Calculated properties

tetragonal CaLa2Pd2(101) surface [P4/mbm], thickness t = 12.7 Å by HISS -> calculated band gap 0.00 eV
tetragonal La2Zn4SnGe3 [P-4m2], neutral La vacancy defect (Vac_La), 30-atom supercell, elemental reference states by HSE06 (remark: doubtful: it includes the strain energy of another functional's geometry) -> formation energy 2.42 eV
gamma-InSe [R3m], Au substituting for In (site 2 of 2), 12.5% Au by DD-RSH-CAM -> calculated gap between filled and empty levels 0.673 eV
Y2ScZr3N6 [C2/m], (010) surface, 14.7 Å film by LDA -> calculated band gap 0.00 eV
orthorhombic Ba6Mg2In(110) surface [Fmmm], thickness t = 11.2 Å by r2SCAN+SOC (remark: doubtful: it includes the strain energy of another functional's geometry) -> surface energy 0.41 J/m2
rhombohedral Ca3ZnO [R-3m], F atom occupying an O lattice site (F_O), 1-in-7 replacement by r2SCAN -> substitution energy 0.46 eV
HfZr2S4Se2 [P-3m1], neutral Se vacancy, 63-atom cell, from the pure elements by rVV10 (remark: doubtful) -> formation energy 2.79 eV
rhombohedral Sc4Co2Au(0001) surface [R-3m], thickness t = 14.2 Å by LDA -> work function 2.93 eV
tetragonal Ti4TaFe5(110) surface [P4/mmm], thickness t = 4.2 Å by r2SCAN (remark: doubtful) -> density of states within about 0.2 eV of the Fermi level 0.968 states/eV per atom, spin polarisation near the Fermi level -33.97 %, largest spin moment on one atom 2.467 μB
monoclinic SrPt3P [C2/m], Pd atom occupying a Pt lattice site (Pd_Pt) (12-fold site), 1-in-18 replacement by HSE06 -> density of states within about 0.4 eV of the Fermi level 0.297 states/eV per atom
orthorhombic Sn7Ge2Si5 [Imm2], Al atom occupying a Sn lattice site (Al_Sn) (site 6 of 7), 1-in-14 replacement by r2SCAN -> lattice constant a 4.165 Å, lattice constant b 4.238 Å, lattice constant c 42.95 Å, mean distance from the doped site to its 4 nearest neighbours 2.575 Å, change in volume per atom -1.335 %
monoclinic Nb2W2S5Se3 [Cm], neutral Se vacancy defect (Vac_Se) (site 3 of 3), 24-atom supercell, elemental reference states by r2SCAN+rVV10 -> formation energy 3.50 eV